* YAlSi<sub>2</sub> (yttrium aluminum silicide) (space group P-3m1): vdW-DF2 density of states within about 0.2 eV of the Fermi energy 0.285 states/eV per atom
* In<sub>3</sub>BiTe<sub>4</sub> (indium bismuth telluride) (space group I4/mmm), neutral Bi-on-Te antisite defect (next to 1 Bi and 5 In), 32 atoms per supercell, pure elements as reference: r²SCAN E<sub>form</sub> 0.63 eV
* Ca-Mg-In compound Ca<sub>3</sub>Mg<sub>3</sub>In<sub>2</sub> (space group P-62m), neutral Mg-on-In antisite defect, 24-atom host supercell: r²SCAN density of states within about 0.4 eV of the Fermi energy 0.602 states/eV per atom
* BaSr2Ag6 (space group P6/mmm), (10-10) surface, 21.4 Å film: HSE calculated E<sub>gap</sub> 0.00 eV